MgCd<sub>2</sub>ZnTe<sub>4</sub> (I-4, #82) by HSE06 with spin-orbit coupling where it matters, averaged at 300 K, over all directions → avg. m<sub>h</sub>* at the HSE06 level 0.61 m₀